DFT results

Formula, Case, Theory, Remark, Length of the shortest aluminum–aluminum bond [angstrom], Upper end of the Al–Al bond-length range [angstrom], Interatomic distance of the Al-C bond (substrate to adsorbate) [angstrom]
bare Al(111), "surface Al atom (bonded to 8 Al, and to C of the adsorbate; 0.1 Å below the adsorbate-free surface's top heavy atom; one of 3 alike) beside reacted hexafluorobutadiene (split into 2 × F (on Al) and C4F4 (on Al)), coverage 0.91 per nm²", r2SCAN+rVV10, other products may be lower, 2.69, 2.93, 1.98